DFT results

tetragonal ScYLa2O (P4/mmm) | r2SCAN+rVV10 | density of states at the Fermi energy: 0.81 per eV per atom
NaFe(SO4)F (C2/c) | r2SCAN+U | ⟨μ_spin(Fe)⟩ including induced moments: 4 μB
Hf6RuSn2 (P-62m) | r2SCAN meta-GGA | minimum Hf–Ru interatomic distance: 2.64 angstrom | minimum Hf–Sn interatomic distance: 3.00 angstrom
gallium(III) phosphide (GaP) | r2SCAN meta-GGA | valence-band separation Ev1 − Ev2: 0.00 eV